Simulation summary

cubic Zn₈TeSe₇ [No. 216] by r2SCAN => mean on site force constant (Zn) 96 N/m, mean on site force constant (Te) 155 N/m, mean on site force constant (Se) 134 N/m
orthorhombic Rb₂Te₂ [No. 55] by r2SCAN+rVV10 => mean on site force constant (Rb) 28 N/m, mean on site force constant (Te) 60 N/m
rhombohedral Ca₃Al₂(SeO₃)₆ [No. 167] by r2SCAN => mean on site force constant (Ca) 103 N/m, mean on site force constant (Al) 283 N/m, mean on site force constant (Se) 568 N/m, mean on site force constant (O) 247 N/m
orthorhombic Ba₅Te₄Se [No. 71] by r2SCAN+rVV10 => mean on site force constant (Ba) 60 N/m, mean on site force constant (Te) 58 N/m, mean on site force constant (Se) 45 N/m
monoclinic Rb₄K₂Fe₂O₅ [No. 12] by r2SCAN+U => mean on site force constant (Rb) 38 N/m, mean on site force constant (K) 53 N/m, mean on site force constant (Fe) 245 N/m, mean on site force constant (O) 126 N/m
monoclinic Ba₂SrB₂S₆ [No. 12] by r2SCAN+rVV10 => mean on site force constant (Ba) 53 N/m, mean on site force constant (Sr) 99 N/m, mean on site force constant (B) 291 N/m, mean on site force constant (S) 151 N/m
Heusler Co₂TiGa by r2SCAN => mean on site force constant (Co) 159 N/m, mean on site force constant (Ti) 198 N/m, mean on site force constant (Ga) 165 N/m
6H-Ba₃SrTa₂O₉ by r2SCAN => mean on site force constant (Ba) 88 N/m, mean on site force constant (Sr) 157 N/m, mean on site force constant (Ta) 573 N/m, mean on site force constant (O) 184 N/m
rhombohedral MgCdS₂ [No. 166] by r2SCAN => mean on site force constant (Mg) 67 N/m, mean on site force constant (Cd) 72 N/m, mean on site force constant (S) 91 N/m
monoclinic zinc hexathiohypodiphosphate [No. 12] by r2SCAN+rVV10 => mean on site force constant (Zn) 53 N/m, mean on site force constant (P) 380 N/m, mean on site force constant (S) 155 N/m
Cs4Pa3O10 [I4/mmm] by r2SCAN => mean on site force constant (Cs) 57 N/m, mean on site force constant (Pa) 385 N/m, mean on site force constant (O) 98 N/m
Ag3PO4 [C2/c] by r2SCAN => mean on site force constant (Ag) 83 N/m, mean on site force constant (P) 883 N/m, mean on site force constant (O) 295 N/m